First-principles data

Compound  Space group  Functional  Heat of formation [eV atom⁻¹]
Co1 Rh3 Se8  R-3m, no. 166  r2SCAN+rVV10  -0.36